Simulation summary

| crystal | case | theory | remark | result |
|---|---|---|---|---|
| initially bare monoclinic WO<sub>3</sub> (001) surface after exchanging 1.8 O nm⁻² for 2 Br apiece | surface area of 1.08 nm² per cell | r2SCAN+rVV10 | from a provisional projection | mean ICOHP of the intact back bonds to O before the modification (surface W bonded to 1 Br of the added atoms) -6.62 eV; mean ICOHP of the intact back bonds to O after the modification (surface W bonded to 1 Br of the added atoms) -6.81 eV |
| α-Al<sub>2</sub>O<sub>3</sub>(1-102) (initially bare) after replacement of 4.1 O/nm² with 2 Br per O | surface area of 1.22 nm² per cell | r2SCAN+rVV10 | a rebuilt layer, which a real surface needn't reach; from a provisional projection | mean ICOHP of the intact back bonds to O before the modification (surface Al bonded to 1 Br of the added atoms) -4.73 eV; mean ICOHP of the intact back bonds to O after the modification (surface Al bonded to 1 Br of the added atoms) -4.84 eV |
| reconstructed NH<sub>2</sub>-bearing α-cristobalite SiO<sub>2</sub>(101) with F in place of 0.6 NH<sub>2</sub> per nm² | surface area of 1.63 nm² per cell | r2SCAN+rVV10 | from a provisional projection; the surface is metastable, as it has a lower form | mean ICOHP of the intact back bonds to O before the modification (surface Si bonded to 1 F of the added atoms) -8.86 eV; mean ICOHP of the intact back bonds to O after the modification (surface Si bonded to 1 F of the added atoms) -9.16 eV |
| clean (001) surface of anatase TiO<sub>2</sub> with 3.1 O nm⁻² exchanged for Br at a ratio of 2 Br per O | surface area of 1.28 nm² per cell | r2SCAN+rVV10 | a rebuilt layer, which a real surface needn't reach; from a provisional projection; the starting surface has a lower form | mean ICOHP of the intact back bonds to O before the modification (lifted surface Ti bonded to 3 Br of the added atoms) -4.18 eV; mean ICOHP of the intact back bonds to O after the modification (lifted surface Ti bonded to 3 Br of the added atoms) -5.09 eV |